Calculated properties

* K4Li2AlGaP4 [I222], -1.5% biaxial strain in the (001) plane: DFT-HSE06 maximum distance from Ga to its first-shell neighbors 2.431 Å, strain perpendicular to the (001) plane 1.293 %